r2SCAN + SOC gives orthorhombic CaPtP (No. 26) (remark: The undoped crystal's own electrons and holes change the coefficient by 10 μV/K or more up to 10²⁰ per cm³ at 300 K, up to 10²⁰ at 600 K and up to 10²¹ at 900 K, and the second set's often at heavier doping and lower temperature too. Those values, of which some even have their sign reversed, hang on the overlap, and on giving electrons and holes the same relaxation time. r2SCAN can close a real gap. HSE06 gives these bands no gap) an intrinsic Seebeck coefficient along the a axis at room temperature of -52 μV K⁻¹, an intrinsic Seebeck coefficient along the a axis at 600 K of -67 μV K⁻¹, an intrinsic Seebeck coefficient along the a axis at 900 K of -68 μV K⁻¹, an intrinsic b-axis thermopower at room temperature of -20 μV K⁻¹, an intrinsic b-axis thermopower at 600 K of -34 μV K⁻¹ and an intrinsic b-axis thermopower at 900 K of -56 μV K⁻¹.